We ran DD-PBE0 on HSE06 geometries on As on Si's site next to N on C's site in 4H-SiC [P63mc] (4H polytype, charge +1, spin 1/2, on the hexagonal site of C and the quasi-cubic site of Si, about Cs symmetry, nucleus: C with 3 Si at 1.88 to 1.90 Å and 1 As at 1.92 Å, 1.92 Å from the atom with the most spin) and found that its ¹³C Fermi contact term a is 10.7 MHz, its ¹³C anisotropic hyperfine parameter b (A∥ = a + 2b) is 6.10 MHz and its integrated spin magnetization in the atom's Voronoi volume is 0.060 electrons.

We ran PBEsol on HSE06 geometries on the As–vacancy pair in diamond (C) (charge +1, spin 1, about D3d symmetry, nucleus: C with 4 C at 1.51 to 1.56 Å, 1.51 Å from the atom with the most spin, mean of 12 alike) and found that its ¹³C Fermi contact term a is -1.50 MHz, its ¹³C anisotropic hyperfine parameter b (A∥ = a + 2b) is 0.93 MHz and its integrated spin magnetization in the atom's Voronoi volume is 0.013 electrons.